Computed values

r2SCAN molecular dynamics predicts that the recoil ejection of Hf from the surface of initially bare amorphous HfO$_{2}$ surface with O replaced by 2 Cl (0.8 per nm²) (kick along the outward normal to the Hf atom, which has 5 Hf-O and 1 Hf-Cl bonds to the surface and lies 1.50 Å below the highest atom, 1.19 nm² cell at 0 K, one trajectory after a recoil of 18.69 eV, the departing fragment being the kicked atoms with any ligands that hung on them, less any that have broken away) (remark: a learned potential made the glass) has a kinetic energy of the departing fragment along the normal (at 13.25 fs) of 16.46 eV, a kinetic energy of the departing fragment along the normal (at 24.26 fs) of 13.97 eV, a kinetic energy of the departing fragment along the normal (at 38.77 fs) of 11.25 eV, a kinetic energy of the departing fragment along the normal (at 52.04 fs) of 9.72 eV, a kinetic energy of the departing fragment along the normal (at 68.91 fs) of 8.38 eV and a kinetic energy of the departing fragment along the normal (at 86.86 fs) of 4.61 eV.